DFT results

Tl2BiO5 (C2/c) by DFT (r2SCAN) => lattice constant a 11.54 Å, unit cell dimension b 5.796 Å, c-axis lattice parameter 7.805 Å, density ρ 9.487 g cm⁻³, mean nearest-neighbour distance 2.191 Å, lattice angle β of the conventional cell 110.6 °
FePSe4 (C2/m) by rev-vdW-DF2 => mean atomic volume 20.0 A^3/atom
CoPd7Pt (Imm2), spins ferromagnetic by DFT (PBEsol) => mean atomic volume 14.2 A^3/atom
hexagonal AlSb (P6₃/mmc, hexagonal) by DFT (PBEsol) => formation energy 0.01 eV/atom; vs experimental value: AlSb (sphalerite, F-43m): formation enthalpy = -12.44 kcal/mol (298 K, extrapolated from 800 K with constant ΔCp, solid-electrolyte emf)